With optB88-vdW//r²SCAN+rVV10, we obtain for the reaction C10H23OSi* + H2 → C10H24OSi + H* at a full inhibitor layer of (dimethylamino)dimethyl(octyl)silane (bound by SiMe2(nOct)(NMe2) + H* → SiC10H23* + C2H7N; 2.7 per nm²) on amorphous Al2O3 with 7.2 OH per nm² (1.11 nm² cell) (remark: r2SCAN+rVV10 missed its lab check on layers' densities and losses; crowded by its periodic images; includes a surface proton's move; one patch of a glass that a learned potential made; the slab has a lower form) an activation barrier relative to the adsorbed state of 1.87 eV.

With transition-state theory on r²SCAN+rVV10 (no better than guessing on published processes), we obtain for the initial uptake of methoxo(methyl)bis(methylcyclopentadienyl)hafnium with no inhibitor on bare Pt(111) vs. a-SiO2 (4.1 OH/nm²) (p_precursor = 10 Pa) (remark: this method missed its lab check on sticking probabilities; first steps on ideal surfaces, not a film's selectivity; one patch of a glass that a learned potential made; the reference surface relaxed to a lower form; the slab has a lower form; this approach missed its lab check on selectivity; uptake on Pt(111) may be too high) a log10 of the relative uptake rate on Pt(111) versus SiO2 at 150 °C of 0.1, a log10 of the relative uptake rate on Pt(111) versus SiO2 at 250 °C of 0.8 and a log10 of the relative uptake rate on Pt(111) versus SiO2 at 350 °C of 1.8.

Calculations on the reaction [C4H7O]* + Hf(NMe2)4 → NMe2* + [C4H7O]Hf(NMe2)3* (Hf(NMe2)4 = tetrakis(dimethylamido)hafnium) at a full inhibitor layer of butanal (bound by butanal → C4H7O* + ½ H2; 5.4 per nm²) on clean Pt(111) (10 Pa gas pressure, 1.67 nm² cell) with transition-state theory on optB88-vdW//r²SCAN+rVV10 (remark: not checked against measurements; a structure isn't fully relaxed; from a constrained structure, not a true saddle; the final products' energy is unknown; the reference layer relaxed to a lower form; with estimated vibrations) yield a log10(net TOF / s⁻¹) at 150 °C, without competing reactions of -36.1, a log10(net TOF / s⁻¹) at 250 °C, without competing reactions of -30.4 and a log10(net TOF / s⁻¹) at 350 °C, without competing reactions of -26.4.

Calculations on the reaction Mo(CO)6 → Mo(CO)5* + CO* at a full inhibitor layer of 3-hexyne (bound by hexyne → C6H9* + ½ H2; 3.3 per nm²), less one molecule per cell, on clean Mo(110) (simulation cell cross-section 1.54 nm²) with r²SCAN+rVV10 (remark: not checked against measurements; other bonds change too; the inhibitors move aside, over an unknown barrier) yield an adsorbed-product state energy with respect to the isolated reactants of -3.72 eV.

Calculations on the reaction Si(nPr)Cl3 → SiC3H7Cl2* + Cl* (Si(nPr)Cl3 = trichloro(propyl)silane) on clean (100)-oriented TiN surface (10 Pa gas pressure, 1.16 nm² cell) with transition-state theory on optB88-vdW//r²SCAN+rVV10 (remark: r2SCAN+rVV10 missed its lab check on sticking probabilities; its electronic state is in doubt) yield a log10(net TOF / s⁻¹) at 150 °C, without competing reactions of -0.8, a log10(net TOF / s⁻¹) at 250 °C, without competing reactions of 2.1, a log10(net TOF / s⁻¹) at 350 °C, without competing reactions of 3.2 and a log10(net TOF / s⁻¹) at 450 °C, without competing reactions of 2.7.

Calculations on H2 adsorbed on a full inhibitor layer of aniline (bound by aniline + OH* → C6H6N* + H2O; 2.7 per nm²) on amorphous MoO3 with 4.1 OH per nm² (a model of molybdenum's native oxide) (1.46 nm² cell) with r²SCAN+rVV10 (remark: this method missed its lab check on layers' densities and losses; one patch of a glass that a learned potential made) yield an adsorption energy of the intact molecule, negative when bound of -0.07 eV.

Calculations on the reaction Mo(PhEt)2 → Mo(PhEt)* + PhEt (Mo(PhEt)2 = bis(ethylbenzene)molybdenum) on (0001) surface of β-Si3N4 with 6.0 OH and 6.0 NH groups per square nanometre (10 Pa gas pressure, 1.50 nm² cell) with transition-state theory on HSE06-D3(BJ)//r²SCAN+rVV10 (remark: r2SCAN+rVV10 missed its lab check on sticking probabilities; a higher saddle may lie on the way; a lower path may exist; an upper limit; the final products' energy is unknown; the product isn't quite the equation's; the slab has a lower form; with estimated vibrations) yield a log10(net TOF / s⁻¹) at 150 °C, without competing reactions of -18.3, a log10(net TOF / s⁻¹) at 250 °C, without competing reactions of -15.1, a log10(net TOF / s⁻¹) at 350 °C, without competing reactions of -12.9 and a log10(net TOF / s⁻¹) at 450 °C, without competing reactions of -11.3.

Calculations on the reaction Hf(NEtMe)4 → Hf(NEtMe)3* + NEtMe* (with further changes of bonds; Hf(NEtMe)4 = tetrakis(ethylmethylamido)hafnium) on bare (010) surface plane of NiSi (Pnma indexing, shortest cell edge along b) (simulation cell cross-section 2.26 nm²) with rev-vdW-DF2//r²SCAN+rVV10 (remark: r2SCAN+rVV10 missed its lab check on barriers; other bonds change too; the saddle may be that of another motion; the slab has a lower form) yield an activation barrier relative to the adsorbed state of 1.22 eV and an E_TS relative to the separated reactants of -1.32 eV.

With transition-state theory on ωB97M-V//r²SCAN+rVV10, we obtain for the reaction O-H* + Hf(OiPr)4 → O-Hf(OiPr)3* + iPrOH (Hf(OiPr)4 = tetraisopropoxohafnium) at a full inhibitor layer of (dimethylamino)trimethylsilane (bound by SiMe3(NMe2) + H* → SiC3H9* + C2H7N; 2.5 per nm²), less one molecule per cell, on amorphous HfO2 with 6.7×10¹⁴ OH/cm² (10 Pa gas pressure, 1.19 nm² cell) (remark: not checked against measurements; one patch of a glass that a learned potential made; with estimated vibrations) a log10(net TOF / s⁻¹) at 150 °C, without competing reactions of 4.1, a log10(net TOF / s⁻¹) at 250 °C, without competing reactions of 4.0 and a log10(net TOF / s⁻¹) at 350 °C, without competing reactions of 3.7.

With transition-state theory on r²SCAN+rVV10, we obtain for the reaction C4H10N* → C4H9N + H* at a full inhibitor layer of butylamine (bound by BuNH2 → C4H10N* + ½ H2; 2.5 per nm²) on clean Ru(0001) (simulation cell cross-section 1.57 nm²) (remark: this method missed its lab check on layers' densities and losses) a log10(k_des/s⁻¹) of the gaseous product at 250 °C of 2.8.

With transition-state theory on rev-vdW-DF2//r²SCAN+rVV10, we obtain for the reaction Mo(CO)6 → Mo(CO)5* + CO* on tungsten (110) surface with an ordered (2×1) oxygen adlayer in three-fold hollows at half-monolayer coverage (10 Pa gas pressure, 1.13 nm² cell) (remark: this method missed its lab check on sticking probabilities) a log10 of the reverse rate constant in s⁻¹ at 250 °C of 7.1.

With transition-state theory on optB88-vdW//r²SCAN+rVV10, we obtain for HfCl4 adsorbed on a full inhibitor layer of 3-hexyne (bound by hexyne → C6H9* + ½ H2; 3.2 per nm²) on bare c-TaN(100) (distorted) (simulation cell cross-section 1.54 nm²) (remark: not checked against measurements; its electronic state is in doubt; the ideal slab's distortion is peculiar to this cell; with estimated vibrations) an Arrhenius activation energy of molecular desorption at 250 °C of 0.49 eV, a decadic logarithm of the molecular desorption rate constant in s⁻¹ at 150 °C of 10.6, a decadic logarithm of the molecular desorption rate constant in s⁻¹ at 250 °C of 11.8 and a decadic logarithm of the molecular desorption rate constant in s⁻¹ at 350 °C of 12.5.